Calculated properties

At the MACE-MPA-0 (machine-learned potential) level, Ti2PtLiIn2 in P-6m2 shows an incompressibility of 98 GPa. At the GGA-PBEsol level, AlGa6P3As4 in R3m, No. 160 shows an incompressibility of 76 GPa. According to GGA-PBEsol, D022 Ni3Mo in I4/mmm, No. 139 has an incompressibility of 260 GPa. According to GGA-PBEsol, the Sr-Zn-Ag-Ga compound SrZn2AgGa in I4mm, No. 107 has an incompressibility of 62 GPa. According to GGA-PBEsol, Ge6SSe4Te in P3m1, No. 156 has an incompressibility of 48 GPa. According to GGA-PBEsol, the Ni-In-Sn compound Ni2InSn in Cmcm, No. 63 has an incompressibility of 129 GPa. At the PET-MAD-S 1.6 (machine-learned potential) level, ordered Sr2.5Ca0.5Ga2As4 in C2, No. 5 shows an incompressibility of 47 GPa. At the HSE level, the Ti-Pd-Au compound Ti2PdAu3 in P4mm, No. 99 shows an incompressibility of 178 GPa.